DFT results

[PET-OMat-S (machine-learned potential)] AgCoPd2As2 in P-4m2, No. 115: lowest zone-centre optic mode frequency (negative when imaginary) = 27.71 1/cm